{"compound": "HfTiSiGe", "space_group": "Pmmm", "method": "PBEsol", "density of states within about 0.2 eV of the Fermi level [states/eV per atom]": 0.542, "mean Fermi velocity [10⁵ m/s]": 3.833}
{"compound": "zircon-type ZrSiO4", "system": "-4.5% strain along [110], no Poisson relaxation", "method": "PBE", "mean distance to the nearest neighbour [Å]": 1.703, "shortest distance from O to its first shell of neighbours [Å]": 1.624, "longest distance from O to its first shell of neighbours [Å]": 1.624}